{"compound": "SrZnO2", "space_group": "Pnma", "method": "LDA", "remark": "doubtful: it includes the strain energy of another functional's geometry", "formation energy [eV/atom]": -2.44}
{"compound": "BaCdOS", "space_group": "P63mc, no. 186", "method": "HSE06", "remark": "doubtful: it includes the strain energy of another functional's geometry", "formation energy [eV/atom]": -1.78}
{"compound": "MgHf3N", "space_group": "Pm-3m", "method": "PBEsol", "formation energy [eV/atom]": -0.75}
{"compound": "Mg2Sb2SeS3I2", "space_group": "Cm, no. 8", "method": "r2SCAN+SOC", "formation energy [eV/atom]": -0.90}
{"compound": "ScAgGa", "space_group": "Imm2, no. 44", "method": "optB86b-vdW", "remark": "doubtful: it includes the strain energy of another functional's geometry", "formation energy [eV/atom]": -0.47}
{"compound": "CsYS2", "space_group": "R-3m, no. 166", "method": "LDA", "formation energy [eV/atom]": -2.04}
{"compound": "Ni2CuAl2", "space_group": "P3m1, no. 156", "method": "HSE06", "formation energy [eV/atom]": -0.37}
{"compound": "IrSbS", "space_group": "Pca21, no. 29", "method": "PBEsol", "formation energy [eV/atom]": -0.54}
{"compound": "MgCdSi2SbP3", "space_group": "P1, no. 1", "method": "PET-OMat-S (machine-learned potential)", "formation energy [eV/atom]": -0.21}
{"compound": "CaCuAl", "space_group": "I4/mmm, no. 139", "method": "AM05", "remark": "doubtful: it includes the strain energy of another functional's geometry", "formation energy [eV/atom]": -0.17}
{"compound": "Cs3K3TeS2Se3", "space_group": "R3", "method": "r2SCAN", "formation energy [eV/atom]": -1.11}
{"compound": "GeSi9", "space_group": "R3m, no. 160", "method": "HSE06", "formation energy [eV/atom]": 0.01}
{"compound": "Li2SiSeS2", "space_group": "Cc", "method": "LDA", "remark": "doubtful: it includes the strain energy of another functional's geometry", "formation energy [eV/atom]": -1.07}
{"compound": "SrAuSF", "space_group": "P4/nmm", "method": "PET-MAD-S 1.6 (machine-learned potential)", "formation energy [eV/atom]": -2.13}
{"compound": "ZnSiO3", "space_group": "R-3c", "method": "PBEsol+D3(BJ)", "remark": "doubtful: it includes the strain energy of another functional's geometry", "formation energy [eV/atom]": -1.94, "experiment": "ZnSiO3 (phase not stated): formation enthalpy -1262 kJ/mol, or -2.616 eV/atom"}
{"compound": "La2Cu2GeZn", "space_group": "P-6m2, no. 187", "method": "PET-OMat-S (machine-learned potential)", "formation energy [eV/atom]": -0.46}
{"compound": "Pb2Sn2SeSTe2", "space_group": "Pm, no. 6", "method": "BLYP", "formation energy [eV/atom]": -0.43}
{"compound": "RbCs4F5", "space_group": "C2/m, no. 12", "method": "PET-MAD-S 1.6 (machine-learned potential)", "formation energy [eV/atom]": -2.88}
{"compound": "Ag3Al2GaO6", "space_group": "C2/m, no. 12", "method": "MACE-MPA-0 (machine-learned potential)", "formation energy [eV/atom]": -1.85}
{"compound": "Sc2PdAl6", "space_group": "P-3m1, no. 164", "method": "OFR2", "formation energy [eV/atom]": -0.50}
{"compound": "SrZnAl2O5", "space_group": "C2, no. 5", "method": "SevenNet-0+D3(BJ) (machine-learned potential)", "formation energy [eV/atom]": -2.59}
{"compound": "Zr2PdPt3Al2", "space_group": "P3m1, no. 156", "method": "HSE06", "formation energy [eV/atom]": -1.26}
{"compound": "B5As2P3", "space_group": "R3m, no. 160", "method": "r2SCAN+D3(BJ)-ATM", "remark": "doubtful: it includes the strain energy of another functional's geometry", "formation energy [eV/atom]": -0.33}
{"compound": "RbAuS", "space_group": "P-6m2, no. 187", "method": "MACE-MPA-0 (machine-learned potential)", "formation energy [eV/atom]": -0.60}
{"compound": "Cu2GaTlS4", "space_group": "I-42m", "method": "MACE-MPA-0 (machine-learned potential)", "formation energy [eV/atom]": -0.41}
{"compound": "K2Li2TeSe", "space_group": "Pmc21", "method": "WC", "remark": "doubtful: it includes the strain energy of another functional's geometry", "formation energy [eV/atom]": -1.10}
{"compound": "Ba2TiS2Te2", "space_group": "I4/mmm, no. 139", "method": "AM05", "remark": "doubtful: it includes the strain energy of another functional's geometry", "formation energy [eV/atom]": -1.70}
{"compound": "TiOs2Sn", "space_group": "Fm-3m, no. 225", "method": "r2SCAN", "formation energy [eV/atom]": -0.32}
{"compound": "SrCa3Te4", "space_group": "Cmmm, no. 65", "method": "r2SCAN", "formation energy [eV/atom]": -1.95}
{"compound": "SnC6Si", "space_group": "P3m1, no. 156", "method": "PET-OMat-S (machine-learned potential)", "formation energy [eV/atom]": 0.95}
{"compound": "Pb4SnSe3Te2", "space_group": "R3m, no. 160", "method": "PET-OMat-S (machine-learned potential)", "formation energy [eV/atom]": -0.47}
{"compound": "MgCu2Sn", "space_group": "Fm-3m", "method": "r2SCAN", "formation energy [eV/atom]": -0.02}